When one CO2 molecule in non-crystalline SiBCN with 8 atom % H (represented by Si₂₈B₂₄N₅₄C₈H₁₀) (at the top of the barrier in one periodic cell's bottleneck, closest contact 1.92 Å between O of the gas and H of the glass, opening centred 2.43 Å from the nearest atom of the undisturbed structure) is calculated with r²SCAN+rVV10 (remark: the glass is a bond-switching model; for the intact gas, which may also react with the glass; the gas reacts beyond the saddle), the highest harmonic frequency of the guest (host atoms fixed) is 2160 cm-1, the 2nd highest harmonic frequency of the guest (host atoms fixed) is 1260 cm-1, the rigid-host harmonic frequency ω of guest mode 3 (in descending order of frequency) is 580 cm-1, the rigid-host harmonic frequency ω of guest mode 4 (in descending order of frequency) is 450 cm-1, the rigid-host harmonic frequency ω of guest mode 5 (in descending order of frequency) is 290 cm-1 and the rigid-host harmonic frequency ω of guest mode 6 (in descending order of frequency) is 260 cm-1.
We ran r²SCAN+rVV10 on the (110) surface of α-PbO2-type (Pbcn) TiO2 (bare, lowest termination found) (remark: not checked against measurements) and found that its surface energy is 1.41 J/m².
When an ordered alloy with scandium at a site fraction x = 1/6 on the aluminum sublattice of AlN (P6₃mc, #186) (wurtzite-type, uncharged Al₅ScN₆ cell in space group P31m, [0001] tensile loading with all other stresses relaxed to zero) is calculated with r²SCAN, the elastic strain energy per atom under a tensile strain of 1% is 0.8 meV atom⁻¹, the elastic strain energy per atom under a tensile strain of 2.5% is 5.5 meV atom⁻¹, the elastic strain energy per atom under a tensile strain of 5% is 22.4 meV atom⁻¹, the elastic strain energy per atom under a tensile strain of 7.5% is 51.1 meV atom⁻¹, the elastic strain energy per atom under a tensile strain of 10% is 91.0 meV atom⁻¹ and the elastic strain energy per atom under a tensile strain of 12.5% is 140.6 meV atom⁻¹.
We ran r²SCAN on the Si-for-Al substitution at the coincidence-type interphase boundary between (111)-oriented Al₃Sc and (0001)-oriented Ru (substituting on the most compressed Al site, one solute atom per 0.87 nm², matched at 3:13 surface cells, rotated by 16.1°, Ru strained by 2.7% and 2.7%) (remark: not checked against measurements; an idealized interface, with no sites tried inside the Ru) and found that its segregation energy from substitutional solution in the Al₃Sc bulk (negative when the solute is bound) is -0.32 eV.
When the gas-phase reaction WF6 + cyclo[NHSiH2NHSiH2] → W(cyclo[NSiH2NHSiH2])F5 + HF (second reactant: a molecular model of a silazane ring of two Si; surface modeled: silicon nitride) is calculated with PW6B95-D3(BJ)//ωB97X-D3(BJ) (remark: not checked against measurements; a structure keeps a stray imaginary mode), the molar reaction enthalpy ΔrH at T = 298 K is 11.6 kJ mol⁻¹.
We ran rev-vdW-DF2//r²SCAN+rVV10 on the removal of one surface atom as GeF4(g) on initially bare Si0.5Ge0.5(100), with buckled dimers (p(2×2)), after adsorbing 9.8 F per nm² (A = 1.23 nm² per surface cell) (remark: not checked against measurements; a rebuilt layer, which a real surface needn't reach; an upper bound; one random arrangement of the alloy) and found that its energy required for removal at the least strongly held site found, any ligands being taken from the surface is 5.75 eV.
We ran r²SCAN+rVV10 on the reaction CH2* → CH* + H* (decomposition of an adsorbed fragment; the group's H moves to a surface Si atom that is two bonds from its site) bridging the two atoms of one dimer (Si and Si) on Si(001) 2×1 surface without co-adsorbates (lateral cell area of 2.36 nm²) and found that its length of the newly formed H-Si bond in the product is 1.49 angstrom.
We ran LAK on r²SCAN geometries on a Zn atom (neighbours O at 1.90, 1.97, 2.03 and 2.27 Å; H at 1.85 Å; nearest metal Zn at 2.91 Å; 1.85 Å from the defect) at interstitial H (charge 0; as H on metal; nearest metals Zn at 1.7 Å, Zn at 1.9 Å, Ga at 2.9 Å, Zn at 3.6 Å and Ga at 3.7 Å) in amorphous gallium-zinc oxide (1:2 Ga:Zn) (remark: a learned potential made the glass; the structure isn't a minimum in HSE06; the isotropic part lacks core polarization; this form is never the stable one in HSE06) and found that its zinc-67 isotropic hyperfine constant is -38.1 MHz, its smallest-magnitude principal value of the ⁶⁷Zn hyperfine tensor is -26.4 MHz, its zinc-67 principal hyperfine parameter A of intermediate magnitude is -37.7 MHz and its principal value of A(⁶⁷Zn) with the largest magnitude is -50.1 MHz.
We ran r²SCAN+rVV10 on the Ti_2 cluster on a 1T-HfS₂ monolayer (no reaction with the surface) (remark: this method missed its lab check; its magnetic state differs between methods) and found that its energy of the heaped or upright form less the flat-lying form is 2.57 eV.
When anatase TiO2 with 1 Zn for Ti and 2 Ta for Ti in 8 formula units (lowest arrangement found, stress-free, space group Cm, the ideal anatase cell's axes a ≤ b) is calculated with DFT-LDA (remark: the same calculation in PBEsol on the r2SCAN+rVV10 structure missed its lab check), the ε∞ along a is 6.22, the bb component of the electronic dielectric tensor is 6.17 and the optical dielectric constant along the c axis is 5.58.
When the etch step *GaF2 + HF(g) → *GaF2-F + H (on 1 O) (HF splitting its H-F bond; once the site has reacted with 2 HF) on bare amorphous InGaZnO4 (1.16 nm² cell) is calculated with r²SCAN+rVV10 (remark: not checked against measurements; a lower path may exist; a surface atom is also pulled from its site; one patch of a glass that a learned potential made), the activation energy from the adsorbed state is 0.52 eV and the transition-state energy vs. reactants at infinite separation is -0.04 eV.
When the oxidative addition [Ir(Me-amd)(CO)₂] + SiH₄ → [IrH(Me-amd)(SiH₃)(CO)₂] in the gas phase (Me-amd: N,N'-dimethylacetamidinate) is calculated with transition-state theory with Eckart tunneling on PBE0-D3(BJ)//ωB97X-D3(BJ) (remark: the same calculation in ωB97M-V missed its lab check on rates; may be far slower at low pressure), the log10 of the high-pressure-limit rate constant (cm³ molecule⁻¹ s⁻¹) at 100 °C is -19.7, the log10 of the high-pressure-limit rate constant (cm³ molecule⁻¹ s⁻¹) at 200 °C is -18.4, the log10 of the high-pressure-limit rate constant (cm³ molecule⁻¹ s⁻¹) at 300 °C is -17.6 and the log10 of the high-pressure-limit rate constant (cm³ molecule⁻¹ s⁻¹) at 400 °C is -17.0.
We ran HSE06 on r²SCAN+rVV10 geometries on Zr in place of Nb at the 180° domain wall on (11-20) in R3c LiNbO3 (the Y wall, charge -1, defect at (0, 0, 0) of the non-polar parent's rhombohedral cell, one defect per 82 Å² of wall) (remark: not checked against measurements; uncorrected for its images' field, which can attract the wall) and found that its energy barrier for the DW to step through the point defect, easy direction of motion is 0.099 eV, its barrier to the wall stepping through the defect in the less favourable direction is 0.099 eV, its highest overall energy barrier for domain-wall motion past the defect in the easier direction is 0.299 eV and its highest overall energy barrier for domain-wall motion past the defect in the harder direction is 0.301 eV.
When N on O's site next to Ti on Hf's site in monoclinic HfO2 (P21/c) (in its lowest form at each charge) is calculated with HSE (remark: the supercell may bias an open shell's anisotropy; not checked against measurements), the minimum eigenvalue of the elastic dipole tensor P(q = +2), electron chemical potential at the VBM (positive for a defect that expands the host) is -7.2 eV, the elastic dipole tensor, middle principal component, q = +2, EF at VBM, positive if the defect expands the lattice is -3.9 eV and the largest principal value of the elastic dipole tensor in charge state +2 with the Fermi level at the VBM (positive for lattice expansion) is 1.4 eV.
We ran r²SCAN-D4//ωB97X-D3(BJ) on gaseous GeBr4 (name: germanium tetrabromide) (remark: this method's mean absolute error is over its lab check's limit) and found that its vertical ionisation energy (VIE) is 10.09 eV.
When the surface reaction CO(a) → C(a) + O(a) on the Rh(211) facet is calculated with rev-vdW-DF2 (remark: not checked against measurements), the surface reaction energy ΔE, each adsorbate in its own cell is 0.45 eV.